First-principles data

compound; space group; system; theory; remark; result
La4AgZn2Al; C2; -; WC; -; DOS within ~0.4 eV of EF 0.899 states/eV per atom
Mg2Y2Rh4SnSi3; P-1; P-1-type order, 42% pairs of dissimilar atoms; HSE; -; DOS within ~0.4 eV of EF 0.348 states/eV per atom
NaLiAgF6; P-31c; -; WC; doubtful: the average over energy may be far from the value at the Fermi level itself, and can even change the other way; DOS within ~0.4 eV of EF 0.612 states/eV per atom
HfZrTi2Ni4Si4; Cm; ε = +2.4% along [100], all other strain components zero; r²SCAN; -; DOS within ~0.4 eV of EF 0.618 states/eV per atom
ScRhGa; Pnma; -; HSE; -; DOS within ~0.4 eV of EF 0.474 states/eV per atom
Ti3VSe3Te5; P3m1; -; rev-vdW-DF2; -; "DOS within ~0.4 eV of EF 0.658 states/eV per atom; spin polarisation of the electronic states near the Fermi level -3.56 %; largest local magnetic moment (spin contribution) 0.849 μB"
Ti2Rh2Co2ZnAl; P-4m2; -; HSE; -; DOS within ~0.4 eV of EF 0.433 states/eV per atom
SrAg2AuGa4; I4/mmm; -; GGA-PBEsol; -; DOS within ~0.4 eV of EF 0.390 states/eV per atom
La8Pt2Se2TeS3; C2/m; -; r2SCAN+SOC; -; DOS within ~0.4 eV of EF 0.661 states/eV per atom
Ba4BiO6; R-3c; -; GGA-PBEsol; -; "DOS within ~0.4 eV of EF 0.235 states/eV per atom; G_Hill 33.44 GPa; Young's modulus E in the Hill approximation 87.71 GPa; elastic tensor component C11 109.0 GPa; elastic tensor component C12 55.52 GPa; elastic tensor component C13 51.74 GPa"
CoNi3Ge2; P3m1; -; OFR2; -; DOS within ~0.4 eV of EF 0.689 states/eV per atom
Nb2MoReSe8; P3m1; ε_biax = -1% in the (0001) plane; r2SCAN+rVV10; -; "DOS within ~0.4 eV of EF 0.517 states/eV per atom; strain energy 2.993 meV atom⁻¹; average in-plane stress (σxx + σyy)/2 (tensile > 0) -2.157 GPa"
BaTa4O6; P4/mmm; -; revTPSS; -; DOS within ~0.4 eV of EF 0.206 states/eV per atom
Au4SnGeSb2; Imma; Imma-type order, 46% pairs of dissimilar atoms; GGA-PBEsol; -; "DOS within ~0.4 eV of EF 0.410 states/eV per atom; ΔE relative to the P2/m configuration 1.314 meV atom⁻¹"
Gd6TaO12; R-3; -; r²SCAN; -; "DOS within ~0.4 eV of EF 0.233 states/eV per atom; spin polarisation of the electronic states near the Fermi level 93.13 %; largest local magnetic moment (spin contribution) 6.730 μB"
Pt2Ag5Au5; Pmmm; +2% uniaxial strain along [010]; GGA-PBEsol; -; "DOS within ~0.4 eV of EF 0.381 states/eV per atom; strain energy 1.814 meV atom⁻¹; applied uniaxial stress (σ > 0 for tension) 1.765 GPa"
CrIr2; I4/mmm; in the unit cell of CrPt2; GGA-PBEsol; -; "DOS within ~0.4 eV of EF 1.104 states/eV per atom; largest local magnetic moment (spin contribution) 1.111 μB; MAE (positive for easy axis) 0.059 meV atom⁻¹; K_MCA (> 0 for an easy axis) 0.680 MJ/m³; μ_orb of the most magnetic element 0.040 μB"
Mg2ZrTaN4; Imma; Imma order with 62% unlike pairs; MGGAC; -; DOS within ~0.4 eV of EF 0.136 states/eV per atom
Fe6PtPd; C2/m; ordered C2/m structure; HSE; -; "DOS within ~0.4 eV of EF 0.357 states/eV per atom; spin polarisation of the electronic states near the Fermi level -56.80 %; largest local magnetic moment (spin contribution) 3.256 μB"
BaCrS2; P4/nmm; parallel spins; DFT-LDA; -; "DOS within ~0.4 eV of EF 0.343 states/eV per atom; spin polarisation of the electronic states near the Fermi level 17.30 %; largest local magnetic moment (spin contribution) 2.981 μB"
Sc3TiP2; P6_3/mmc; under 6 GPa pressure; LAK; -; DOS within ~0.4 eV of EF 0.634 states/eV per atom
La9Ru2Sn3; P-3m1; -; r²SCAN; -; DOS within ~0.4 eV of EF 0.777 states/eV per atom
W2Re2S5Te3; P3m1; ε_biax = +1% in the (0001) plane; revTPSS; -; DOS within ~0.4 eV of EF 0.375 states/eV per atom
PdNi4Cu4In3; P3m1; under 9 GPa pressure; r2SCAN+rVV10; -; DOS within ~0.4 eV of EF 0.473 states/eV per atom